Calculated properties

At the rev-vdW-DF2 level, Si-terminated ZrSi2(021) with subsurface interstitial H (axes c < a < b, 1.6×10¹⁴ H atoms/cm², most stable site at most 2.58 Å deep) shows a H vibrational frequency (lowest of three modes, frozen lattice) of 496 cm⁻¹, a wavenumber ν̃ of the second highest of three localised hydrogen vibrations in a static lattice of 1158 cm⁻¹ and a H local vibrational mode (LVM) frequency, highest of three, host frozen of 1246 cm⁻¹.
According to rev-vdW-DF2, the H adatom on Ti(0001) (1.9 × 10¹⁴ H atoms/cm², lowest-energy position) (remark: magnetic, but relaxed without spin) has a H vibrational frequency (lowest of three modes, frozen lattice) of 984 cm⁻¹, a wavenumber ν̃ of the second highest of three localised hydrogen vibrations in a static lattice of 992 cm⁻¹ and a H local vibrational mode (LVM) frequency, highest of three, host frozen of 1009 cm⁻¹.
At the rev-vdW-DF2 level, H absorbed interstitially just under the (111) surface of Pd (least strongly bound atom of the H adlayer (10.1 nm⁻², 6 per cell), lowest-energy site at a depth of 2.15 to 4.3 Å, other adatoms remaining on the surface) shows a H vibrational frequency (lowest of three modes, frozen lattice) of 329 cm⁻¹, a wavenumber ν̃ of the second highest of three localised hydrogen vibrations in a static lattice of 337 cm⁻¹ and a H local vibrational mode (LVM) frequency, highest of three, host frozen of 341 cm⁻¹.
At the DFT-r2SCAN level, one additional H atom incorporated in an amorphous W4N matrix (most stable site in one supercell, with W atoms at 1.89, 1.90 and 1.94 Å) (remark: a learned potential made the glass) shows a H vibrational frequency (frozen host, lowest of three modes) of 602 cm⁻¹, a frozen-host H vibrational frequency ν2 (second of three in ascending order) of 1274 cm⁻¹ and a ν_max of the three H modes (host fixed) of 1343 cm⁻¹.
According to rev-vdW-DF2, the transition state of hydrogen in-diffusion at the (100) surface of copper (10.2 at./nm² of adsorbed H (6 per simulation cell), path linking the weakest-bound atom's most stable surface and subsurface (to 2.15 Å depth) sites, others as surface spectators) (remark: rough, as the saddle is mainly a motion of other atoms; the saddle leads to a state with another adatom moved) has a H vibrational frequency (lower of two transverse modes, frozen lattice) of 474 cm⁻¹ and a wavenumber ν̃ of the higher of two localised H modes across the path in a static lattice of 757 cm⁻¹.
According to rev-vdW-DF2, adsorbed H on the (100) surface of ferromagnetic Ni (1.8 × 10¹⁴ H atoms/cm², lowest-energy position) has a H vibrational frequency (lowest of three modes, frozen lattice) of 506 cm⁻¹, a wavenumber ν̃ of the second highest of three localised hydrogen vibrations in a static lattice of 520 cm⁻¹ and a H local vibrational mode (LVM) frequency, highest of three, host frozen of 742 cm⁻¹.